1. Cs₂SbF₅ (Cmcm): r2SCAN meta-GGA net magnetic moment 0.0 μB per atom
2. LiBeN (P4/nmm), (001) surface: r2SCAN meta-GGA ionization potential 2.5 eV
3. Pb3(AsO4)Br3 (R3m): HSE06+D3 net magnetic moment 0.0 μB per atom
4. LuOAt (P4/nmm), (001) surface: r2SCAN+rVV10 semilocal ionisation energy 5.53 eV, semilocal electron affinity 2.64 eV